Simulation summary

Calculations on metaboric acid (HBO2) (space group P2_1, #4) with r²SCAN yield an energy of formation of -2.0 eV/atom. Experiment gives HBO2 (phase not stated) a formation enthalpy of -804.6 kJ/mol, or -2.085 eV/atom (298 K).
With r²SCAN, we obtain for erbium cobalt silicide (ErCoSi) (space group Pnma, #62) an energy of formation of -0.7 eV/atom.